Simulation summary

| crystal | case | functional | remark | result |
|---|---|---|---|---|
| elementary step Ru(CH3)Cl(CO)3* → RuCl(CO)3* + CH3* on RuAl(110) with mixed Al/Ru termination | - | harmonic transition-state theory on optB88-vdW//rev-vdW-DF2 | the same calculation in rev-vdW-DF2 missed its lab check on barriers | decadic logarithm of the forward rate coefficient in s⁻¹ at 200 °C 2.0; decadic logarithm of the forward rate coefficient in s⁻¹ at 300 °C 3.9; decadic logarithm of the forward rate coefficient in s⁻¹ at 400 °C 5.4; base-10 logarithm of the per-site reverse rate constant in s⁻¹ at 300 °C and unit coverages 3.5 |
| O loss from adsorbed HCOOH to give CHOH* and O* on Ru(0001) after preadsorption of 1.3 C5H5 per nm² | simulation cell of 1.59 nm² in the surface plane | harmonic transition-state theory on r2SCAN+rVV10//rev-vdW-DF2 | the same calculation in rev-vdW-DF2 missed its lab check on clean surfaces' barriers | decadic logarithm of the forward rate coefficient in s⁻¹ at 200 °C 3.7; decadic logarithm of the forward rate coefficient in s⁻¹ at 300 °C 5.2; decadic logarithm of the forward rate coefficient in s⁻¹ at 400 °C 6.2 |